Task: estimate the r²SCAN result for a Ge dangling bond (backed by two O and one Ge) with added NH2 near the interface of GeO2 on Ge(001) (model 2) (at a depth of 1.2 Å in amorphous GeO2 from interface 1) (remark: one site in one model; shallow levels aren't counted; a lower structure may be missing; its depth differs with its charge).
Answer: stable charge state throughout the Ge band gap 0.00 e